PBE predicts that PbZnS2 in R-3m (at 4 GPa) has a relative volume variation of -5.188 %. rev-vdW-DF2 gives SnMgTe2 in No. 187 (under an applied pressure of 1 GPa) a relative volume variation of -4.657 %. PBEsol gives Li2CuCl3 in No. 164 (under an applied pressure of 3 GPa) a relative volume variation of -5.727 %. PBEsol predicts that L10 CoPt (under an applied pressure of 4.5 GPa) has a relative volume variation of -1.683 %. PBE gives Mg7MnAs4 in No. 111 (under an applied pressure of 2 GPa) a relative volume variation of -5.172 %. PBEsol predicts that β-Si3N4 in P63/m (at 16 GPa) has a relative volume variation of -5.741 %. rVV10 gives AlB3N4 in No. 160 (under an applied pressure of 1.5 GPa) a relative volume variation of -4.384 %. PBEsol predicts that CrTeO6 in No. 99 (under an applied pressure of 5 GPa) has a relative volume variation of -3.098 %. PBEsol predicts that Na2CuCl3 in No. 164 (under an applied pressure of 6 GPa) has a relative volume variation of -11.16 %. rev-vdW-DF2 gives MgGeSn4O6 in P4mm (at 1.5 GPa) a relative volume variation of -5.048 %. PBEsol predicts that Co6TiSiGe5 in No. 183 (under an applied pressure of 5 GPa) has a relative volume variation of -2.358 %. PBEsol predicts that Ti4Al2CN in No. 164 (under an applied pressure of 10 GPa) has a relative volume variation of -5.578 %. PBEsol predicts that TaVO5 in No. 107 (under an applied pressure of 2 GPa) has a relative volume variation of -1.341 %. rev-vdW-DF2 gives MoReSe3Te in No. 156 (under an applied pressure of 3 GPa) a relative volume variation of -6.238 %. PBEsol gives Nb5C2N3 in No. 166 (under an applied pressure of 2 GPa) a relative volume variation of -0.613 %. PBE predicts that Cd2Bi in No. 194 (under an applied pressure of 1.5 GPa) has a relative volume variation of -3.201 %. PBE gives In6GeS in No. 187 (under an applied pressure of 2 GPa) a relative volume variation of -6.405 %. r²SCAN predicts that Ni3Cu3Sn2 in R3m (at 4.5 GPa) has a relative volume variation of -2.665 %. r²SCAN predicts that KAgBr2 in P-3m1 (at 1 GPa) has a relative volume variation of -3.303 %. PBE+D3(BJ) gives HfSnSSe3 in P3m1 (at 3 GPa) a relative volume variation of -6.846 %. PBEsol gives 4H-carborundum (under an applied pressure of 8 GPa) a relative volume variation of -3.325 %. PBEsol gives corundum (aluminum(III) oxide) (under an applied pressure of 9 GPa) a relative volume variation of -3.377 %. PBEsol gives La3Ti2N3O4 in I-4m2 (at 8 GPa) a relative volume variation of -3.848 %. PBEsol gives Ti2TaNbCo8 in No. 160 (under an applied pressure of 2.5 GPa) a relative volume variation of -0.977 %.